Computed values

With PBE0-D3(BJ), we obtain for the gas-phase reaction GeF4 + H2S → GeF3(SH) + HF (remark: not checked against measurements) a reaction enthalpy at 298 K of -5.8 kJ/mol and a ΔS(298 K, 1 bar) for the reaction of 16 J/(mol K).
With r²SCAN-D4//PBE0-D3(BJ), we obtain for the gas-phase reaction Ti(vinyl)4 → TiH(vinyl)3 + C2H2 (remark: not checked against measurements) a reaction enthalpy at 298 K of 174.7 kJ/mol.
With PW6B95-D3(BJ)//ωB97X-D3(BJ), we obtain for the gas-phase ligand exchange Ti(N(CH3)2)3Cp + AlH3 → TiH(N(CH3)2)2Cp + AlH2(N(CH3)2) (remark: not checked against measurements) an enthalpy of reaction at 298 K of -25.0 kJ/mol.
Calculations on the gas-phase reaction Si(OMe)3(OiPr) → SiH(OMe)3 + Me2CO with ωB97M-V//PBE0-D3(BJ) (remark: not checked against measurements) yield a reaction enthalpy at 298 K of 172.7 kJ/mol, a G(products) − G(reactants) at 298 K and 1 bar of 115 kJ/mol, a G(products) − G(reactants) at 500 K and 1 bar of 75 kJ/mol and a G(products) − G(reactants) at 700 K and 1 bar of 35 kJ/mol.
With PBE0-D3(BJ), we obtain for the gas-phase reaction Co(iPr-amd)2 + H2 → CoH(iPr-amd) + HiPr-amd (iPr-amd: N,N'-diisopropylacetamidinato) (remark: not checked against measurements) a reaction enthalpy at 298 K of 133.0 kJ/mol and a ΔS(298 K, 1 bar) for the reaction of 88 J/(mol K).
Calculations on the gas-phase reaction RhCl3 + NH3 → RhCl2(NH2) + HCl with r²SCAN-D4//PBE0-D3(BJ) (remark: not checked against measurements; a ground state's spin is unsure) yield a reaction enthalpy at 298 K of 2.0 kJ/mol.
With PBE0-D3(BJ)//ωB97X-D3(BJ) (ωB97X-V for some structures), we obtain for the gas-phase ligand exchange Ru(Me-amd)2(CO)2 + Si2H6 → RuH(Me-amd)(CO)2 + CH3NC(CH3)N(CH3)SiH2SiH3 (Me-amd: N,N'-dimethylacetamidinate) (remark: not checked against measurements) an enthalpy of reaction at 298 K of 7.5 kJ/mol.
Calculations on the gas-phase reaction AlH2I → AlH2 + I with RPBE//PBE0-D3(BJ) (remark: not checked against measurements) yield a reaction enthalpy at 298 K of 317.6 kJ/mol.
With optB88-vdW//PBE0-D3(BJ), we obtain for the gas-phase reaction Al(CH3CH(CH2)CH3)2(CH2CHCH2) → Al(CH3CH(CH2)CH3)2 + CH2CHCH2 (remark: not checked against measurements) a reaction enthalpy at 298 K of 267.4 kJ/mol.
Calculations on the gas-phase reaction CoCp(CO) + Si(CH3)(OSiH3)3 → Co(Si(OSiH3)3)(CH3)Cp(CO) (second reactant: a molecular model of a methyl; surface modeled: a low-k organosilicate) with r²SCAN-D4//ωB97X-D3(BJ) (remark: not checked against measurements; a species has a lower, rearranged form; a species is a high-lying singlet, not what would really form) yield an enthalpy of reaction at 298 K of -47.7 kJ/mol.
Calculations on the gas-phase reaction Sn(OMe)4 → SnH(OMe)3 + HCHO with CCSD(T)//PBE0-D3(BJ) (remark: not checked against measurements) yield a reaction enthalpy at 298 K of 101.4 kJ/mol.
With r²SCAN-D4//ωB97X-D3(BJ), we obtain for the protonolysis reaction SnCl4(g) + N2H4(g) → Sn(NH2NH)Cl3(g) + HCl(g) an enthalpy of reaction at 298 K of 63.4 kJ/mol.
With CCSD(T)//ωB97X-D3(BJ), we obtain for the oxidative addition Rh(CH2CHCH2)(CO)2(g) + H2(g) → RhH2(CH2CHCH2)(CO)2(g) (remark: the same calculation in ωB97M-V missed its lab check on transition metals' reaction enthalpies; a species has a lower, rearranged form) an enthalpy of reaction at 298 K of 30.4 kJ/mol.
With r²SCAN-D4//PBE0-D3(BJ), we obtain for the gas-phase reaction RuOF4 → RuF4 + O (remark: not checked against measurements) a reaction enthalpy at 298 K of 372.4 kJ/mol.
Calculations on the gas-phase reaction BiEt3 + NH3 → BiEt2(NH2) + C2H6 with r²SCAN-D4//PBE0-D3(BJ) (remark: not checked against measurements) yield a reaction enthalpy at 298 K of -12.8 kJ/mol.
With CCSD(T)//ωB97X-D3(BJ), we obtain for the gas-phase ligand exchange Ni(CH2CHCH2)2 + Al(CH3)3 → Ni(CH2CHCH2)(CH3) + Al(CH2CHCH2)(CH3)2 (remark: not checked against measurements; a large T1 diagnostic) an enthalpy of reaction at 298 K of 153.6 kJ/mol.
Calculations on the gas-phase abstraction Ru(chd)(CO)3 + Cl → Ru(cyclo[CH2CHCHCHCHCH])(CO)3 + HCl (chd: 1,3-cyclohexadiene) with PW6B95-D3(BJ)//ωB97X-D3(BJ) (remark: the same calculation in ωB97M-V missed its lab check on transition metals' reaction enthalpies) yield an enthalpy of reaction at 298 K of -73.8 kJ/mol.
Calculations on the gas-phase reaction Al(C2H5)2(acac) → AlH(C2H5)(acac) + C2H4 (acac: acetylacetonate) with PBE0-D3(BJ) (remark: not checked against measurements) yield a reaction enthalpy at 298 K of 135.4 kJ/mol and a reaction entropy change, ΔSr, at 298 K and 1 bar of 157 J/(mol K).
Calculations on the gas-phase reaction Al(hfac)3 + H2O → Al(OH)(hfac)2 + Hhfac (hfac: hexafluoroacetylacetonato) with PBE0-D3(BJ) (remark: not checked against measurements) yield a reaction enthalpy at 298 K of 101.7 kJ/mol and a ΔS(298 K, 1 bar) for the reaction of 77 J/(mol K).
Calculations on the gas-phase reaction TaF4(OtBu) → TaF4(OH) + Me2C=CH2 with CCSD(T)//PBE0-D3(BJ) (remark: not checked against measurements) yield a reaction enthalpy at 298 K of 88.4 kJ/mol.
Calculations on the gas-phase reaction BMe2Et → BHMe2 + C2H4 with ωB97M-V//PBE0-D3(BJ) (remark: not checked against measurements) yield a reaction enthalpy at 298 K of 138.7 kJ/mol, a G(products) − G(reactants) at 298 K and 1 bar of 93 kJ/mol, a G(products) − G(reactants) at 500 K and 1 bar of 61 kJ/mol and a G(products) − G(reactants) at 700 K and 1 bar of 30 kJ/mol.
With ωB97M-V//PBE0-D3(BJ), we obtain for the gas-phase reaction Ru(cymene)(tmm) → Ru(tmm) + cymene (cymene: p-cymene, tmm: trimethylenemethane) (remark: not checked against measurements; unsure, as CCSD(T) disagrees) a reaction enthalpy at 298 K of 295.0 kJ/mol.
Calculations on the gas-phase reaction BH2(OiPr) → BH3 + Me2CO with ωB97M(2)//PBE0-D3(BJ) (remark: not checked against measurements) yield a reaction enthalpy at 298 K of 205.1 kJ/mol.
With ωB97M-V//PBE0-D3(BJ), we obtain for the gas-phase reaction W(OEt)6 + NH3 → W(NH2)(OEt)5 + EtOH (remark: not checked against measurements) a reaction enthalpy at 298 K of 52.3 kJ/mol, a G(products) − G(reactants) at 298 K and 1 bar of 42 kJ/mol, a G(products) − G(reactants) at 500 K and 1 bar of 33 kJ/mol and a G(products) − G(reactants) at 700 K and 1 bar of 24 kJ/mol.